Calculated properties

YBiAlGaO6 [R3] / SCAN (remark: doubtful: it includes the strain energy of another functional's geometry) / energy relative to the composition-weighted average of Bi2AlGaO6 and Y2AlGaO6 in their R3 forms 14.54 meV per atom